We ran r2SCAN molecular dynamics on one impact of a neutral 25 eV Ar atom on H-terminated Si(111) with 5.2 H per nm² replaced by Br (θ_i = 0°, b = 0.73 Å from Br at +2.2 Å and 0.72 Å from Si at 0 Å relative to the top, T_slab = 0 K, depth positive below the host's top atom and negative above) (remark: one trajectory, not a mean) and found that its E_kin,slab(t = 1.2 fs) is 0.00 eV, its E_kin,slab(t = 7.1 fs) is 0.00 eV, its E_kin,slab(t = 13 fs) is 0.00 eV, its E_kin,slab(t = 19 fs) is 0.12 eV, its E_kin,slab(t = 26.9 fs) is 3.92 eV and its E_kin,slab(t = 28.5 fs) is 5.86 eV. When one impact of a neutral 50 eV Ar atom on clean (110)-oriented tungsten surface (75° off normal, 0 K slab, initial line of flight 1.79 and 1.24 Å from two W atoms of the top layer, depth z positive into the slab from the outermost host atom) is calculated with r2SCAN molecular dynamics (remark: one trajectory, not a mean), the E_kin,slab(t = 207.4 fs) is 0.26 eV. We ran r2SCAN molecular dynamics on one impact of a neutral 50 eV Ar atom on Mo(110), with half a layer of O in threefold hollows (2×1) (incident along the normal, aimed at a point 0.1 Å from the middle of the widest gap between the top atoms, on a line that passes 1.57 Å from Mo 0.1 Å below the top and 1.60 Å from Mo 0.1 Å below the top, slab at 0 K, depths below the host's highest atom, negative above it) (remark: one trajectory, not a mean) and found that its E_kin,slab(t = 28.3 fs) is 6.50 eV, its E_kin,slab(t = 34.9 fs) is 12.69 eV, its E_kin,slab(t = 39.4 fs) is 18.20 eV, its E_kin,slab(t = 51.9 fs) is 27.83 eV, its E_kin,slab(t = 76.1 fs) is 19.08 eV and its E_kin,slab(t = 110 fs) is 11.23 eV. When one impact of a neutral 25 eV Cl atom on rearranged a-Si3N4 slab with NH2 and NH species (θ = 0° from the surface normal, impact parameter b = 1.12 Å (N, depth 4.2 Å) and 0.41 Å (Si, depth 5.2 Å), T_slab = 0 K, depth = 0 at the topmost host atom, negative above) is calculated with r2SCAN molecular dynamics (remark: one trajectory, not a mean; a learned potential made the glass), the E_kin,slab(t = 524.3 fs) is 3.37 eV.